Simulation summary

Calculations on RbInF₂Cl₂ [P4/mmm, #123] with HSE yield an atomic volume of 25 Å^3/atom. With PET-OMat-S+D3(BJ) (machine-learned potential), we obtain for ordered In₀.₂₅Ga₀.₇₅Te₀.₅Se₀.₅ [R3m, #160] (+1% isotropic strain within the (0001) plane) a minimum optical phonon frequency ω_min at the Γ point (imaginary modes negative) of 21.11 cm^-1. With HSE, we obtain for brookite TiO₂ [Pbca, #61] ([100], [001] shear strain component = +6.75%) a minimum optical phonon frequency ω_min at the Γ point (imaginary modes negative) of 99.16 cm^-1. With EAM (force field), we obtain for Zr₂PdAl₃ [R3̄m, #166] (-1.5% uniaxial strain parallel to [11̄00]) (remark: doubtful: it relaxed to a cell whose proportions differ from the given one's by over 8%) an atomic volume of 18 Å^3/atom. Calculations on Hf2WAu [P4/mmm] with LDA yield a ΔH_f of -0.3 eV atom⁻¹. With r²SCAN, we obtain for ordered Ga₀.₂₅Al₀.₇₅As [P4̄3m, #215] (-1.5% isotropic strain within the (001) plane) a minimum optical phonon frequency ω_min at the Γ point (imaginary modes negative) of 84.02 cm^-1, a directionally averaged lattice thermal conductivity κ_L at 300 K of 50.62 W/m·K, an in-plane (⊥ c) lattice thermal conductivity at 300 K of 49.45 W/m·K, a lattice thermal conductivity in the c direction at 300 K of 52.94 W/m·K and a lattice thermal conductivity (κ_xx + κ_yy + κ_zz)/3 at 300 K with one isotope per element of 51.36 W/m·K. With HSE, we obtain for cubic perovskite BaNbO₃ [Pm3̄m, #221] a DOS within ~0.2 eV of E_F of 0.175 states/eV per atom. Calculations on ZrRu₂Sn [Fm3̄m, #225] with rev-vdW-DF2 yield a DOS within ~0.2 eV of E_F of 0.120 states/eV per atom. With HSE, we obtain for BaSrBiF [P4/nmm, #129] a computed energy gap of 1.3 eV. Calculations on ordered Hg₀.₂₅Mg₀.₇₅S₀.₂₅Te₀.₇₅ [Amm2, #38] with HSE yield an electron effective mass of 0.16 m₀. With HSE, we obtain for CaMgPd₂Ga₂ [P3̄m1, #164] (remark: doubtful: it includes the strain energy of another functional's geometry) a ΔH_f of -0.8 eV atom⁻¹. With r²SCAN, we obtain for ordered InTe₀.₅S₀.₅ [Pmn2₁, #31] (-1% uniaxial strain parallel to [001]) an atomic volume of 30 Å^3/atom. With r²SCAN, we obtain for CaCo2Si2 [I4/mmm] (+2.4% biaxial strain in the (001) plane) an atomic volume of 15 Å^3/atom. With r²SCAN, we obtain for Na₂MoO₂Se₂ [C2/c, #15] a ΔH_f of -1.5 eV atom⁻¹. Calculations on Al2SbAs [P-4m2] (4 + 4 superlattice) with PBEsol+D3(BJ) (remark: doubtful: it includes the strain energy of another functional's geometry) yield a ΔH_f of -0.2 eV atom⁻¹. With HISS, we obtain for CuGe₂As₃ [Cc, #9] a directionally averaged hole effective mass (harmonic mean) of 0.083 m₀. With HSE, we obtain for ordered Cd₀.₅Hg₀.₅Se₀.₅Te₀.₅ [Pm, #6] (+1.6% uniaxial strain parallel to [001]) an atomic volume of 32 Å^3/atom. Calculations on AlBN₂ [P4̄m2, #115] (-1% isotropic strain within the (001) plane) with r²SCAN yield a strain energy of 2.978 meV/atom and an avg. in-plane stress (+ = tension) of -5.593 GPa. Calculations on ordered Mg₀.₅Cd₀.₅SiAs₂ [I4̄, #82] (-1.2% uniaxial strain parallel to [110]) with GGA-PBEsol yield an atomic volume of 23 Å^3/atom. Calculations on PdNi₂Ga [P4/mmm, #123] (constrained to the PdNi₂Al lattice) with HSE03 yield a computed energy gap of 0.0 eV. Calculations on MgScRuCu [F-43m] with LDA yield a ΔH_f of -0.2 eV atom⁻¹. Calculations on LiBa₄CuC₂O₁₀ [I4̄2m, #121] (+1.5% uniaxial strain parallel to [100]) with GGA-PBEsol yield a strain energy of 1.153 meV/atom and a tension-positive uniaxial stress of 1.784 GPa. With PET-MAD-S 1.6 (machine-learned potential), we obtain for ordered In₀.₅Ga₀.₅S₀.₅Se₀.₅ [Pmn2₁, #31] (remark: doubtful: it relaxed to a cell whose proportions differ from the given one's by over 8%) an atomic volume of 25 Å^3/atom. Calculations on Ta₂NbWRu₂ [Cmmm, #65] with rev-vdW-DF2 yield a DOS within ~0.2 eV of E_F of 0.729 states/eV per atom.